Calculated properties

According to r2SCAN, Lu3Pt5Al6 in I4/mmm, tetragonal has a net magnetic moment μ of 0.00 μB per atom.

At the PBE level, YCoH3 in Cmcm, orthorhombic shows a net magnetic moment μ of 0.00 μB per atom.

At the r2SCAN level, Sm3CBi in Pm-3m, cubic (remark: 4f moments left out) shows a net magnetic moment μ of 0.00 μB per atom.

According to PBEsol, sinoite (disilicon dinitride oxide) has a net magnetic moment μ of 0.00 μB per atom.